Calculated properties

## FeIn7P8 [P-4m2], pair in the far arrangement
r2SCAN results
net spin magnetic moment per cell: 10 μ_B
max. atomic spin moment m_s: 3.616 μ_B

## O2Si [P6322], Br_{O} defect (site 1 of 2), substitution level 1/24
r2SCAN+rVV10 results
net spin magnetic moment per cell: 1 μ_B
max. atomic spin moment m_s: 0.187 μ_B

## Ge2O7SrZr [C2], Cl_{O} defect (site 3 of 4), substitution level 1/21
PBEsol results
net spin magnetic moment per cell: 1 μ_B
max. atomic spin moment m_s: 0.147 μ_B

## AlSb, Na_{Al} defect, substitution level 1/16
r2SCAN+rVV10 results
remark: doubtful: the moment doesn't fit the electron count, so bands are partly filled on this k-mesh
net spin magnetic moment per cell: 0.889 μ_B
max. atomic spin moment m_s: 0.075 μ_B

## Na3O4Pu [Fmmm], Ar_{i}^× defect, 32-atom simulation cell
r2SCAN results
net spin magnetic moment per cell: 12 μ_B
max. atomic spin moment m_s: 3.343 μ_B

## Hf3S7SeZr [Pm], Nb_{Hf} defect (site 2 of 3), substitution level 1/6
rVV10 results
remark: doubtful
net spin magnetic moment per cell: 1 μ_B
max. atomic spin moment m_s: 0.558 μ_B

## AsNpTe [P4/nmm], Sb_{Te} defect, Sb doping level: 12.5%
HISS results
net spin magnetic moment per cell: 28.36 μ_B
max. atomic spin moment m_s: 3.696 μ_B

## ilmenite-type O3TiZn [R-3], Hf_{Zn} defect, Hf doping level: 12.5%
r2SCAN results
net spin magnetic moment per cell: 2 μ_B
max. atomic spin moment m_s: 0.298 μ_B